zinc-blende SiC, barium-on-carbon substitution, charge state +4, free-carrier scattering neglected, defect concentration 1 × 10²⁰ cm⁻³; r²SCAN + T-matrix and Boltzmann transport (remark: this method missed its lab check on dopants that give free carriers); lattice thermal conductivity at 300 K with defect scattering from the mass difference only: 185 W/(m·K)